Computed values

formula & space group & system & method & remark & result \\
\hline
A15 Nb3Ir & - & Re dopant on a Nb site (Re_Nb), 1 in 24 & HSE06 & - & electronic DOS in a window of about ±0.4 eV centered on the Fermi energy 0.512 states/eV per atom \\
Ta-Nb compound TaNb2 & I4/mmm & - & MACE-MPA-0 (machine-learned potential) & without LO-TO splitting & top zone-centre optical mode 180 cm^-1 \\